Ni2Sc3Hf (space group Fmm2) | SevenNet-0 (machine-learned potential) | energy of formation: -0.3 eV/atom
SrCdO2 (space group P4/mmm) | PBEsol | energy of formation: -1.8 eV/atom
Cu3Ru (space group P-6m2) | mBEEF | energy of formation: 0.2 eV/atom
Al2SSe2 (space group Imm2) | PET-OMAD-S (machine-learned potential) | energy of formation: -0.9 eV/atom
Nb6CN5 (space group P-6m2) | r²SCAN+SOC | energy of formation: -1.2 eV/atom
Al3Ga2P3Sb2 (space group Imm2) | rSCAN (remark: doubtful: it includes the strain energy of another functional's geometry) | energy of formation: -0.4 eV/atom
Co2PtFe3 (space group Cmmm) | MACE-MPA-0 (machine-learned potential) (remark: doubtful: it relaxed to a cell whose proportions differ from the given one's by over 8%) | energy of formation: -0.1 eV/atom
Rb4Sr4AsPBi2 (space group I4mm) | optB88-vdW (remark: doubtful: it includes the strain energy of another functional's geometry) | energy of formation: -0.8 eV/atom
Pt3Mo (space group I4/mmm) | HSE06 | energy of formation: -0.3 eV/atom
ZrYSb (space group P4/nmm) | optB88-vdW | energy of formation: -0.8 eV/atom
Co4Nb3TaLa2 (space group C222) | BLYP (remark: doubtful: it includes the strain energy of another functional's geometry) | energy of formation: -0.1 eV/atom
ScHfIr2 (space group I4/mmm) | r²SCAN | energy of formation: -1.1 eV/atom
RbKPdBrCl3 (space group Pm) | PBEsol | energy of formation: -1.4 eV/atom
PdBaTe (space group P-6m2) | r²SCAN | energy of formation: -1.4 eV/atom
In3CdSr2 (space group Cm) | r²SCAN+SOC | energy of formation: -0.6 eV/atom
TeSbBr (space group P3m1) | rev-vdW-DF2 | energy of formation: -0.5 eV/atom
Al3Cu2Rh (space group P4/mmm) | r²SCAN | energy of formation: -0.5 eV/atom
RuHf2N3 (space group I4/mmm) | r²SCAN | energy of formation: -1.2 eV/atom
BaInBi (space group P3m1) | RPA@r²SCAN | energy of formation: -0.7 eV/atom
Pb3CaF8 (space group Pm-3m) | rSCAN (remark: doubtful: it includes the strain energy of another functional's geometry) | energy of formation: -3.0 eV/atom
TaPdGe (space group P-6m2) | r²SCAN | energy of formation: -0.3 eV/atom
ZrLa2SrO6 (space group R3) | optB86b-vdW | energy of formation: -3.6 eV/atom
InHf2Mg (space group Fm-3m) | HSE06 (remark: doubtful: it includes the strain energy of another functional's geometry) | energy of formation: 0.0 eV/atom
Sn2MgTe3 (space group P-3m1) | BLYP | energy of formation: -0.5 eV/atom